Calculated properties

formula	symmetry	method	polar well depth upper bound [meV/atom]	non-polar reference's energy above the crystal [meV/atom]
Ag1 Ca2 S4 Sb1	Fmm2	DFT-r2SCAN	29.9	29.9
ordered Sn0.8Ge0.2Se	I4	r2SCAN+rVV10	7.0	7.0
Au1 F4	Fdd2	DFT-r2SCAN	22.1	22.1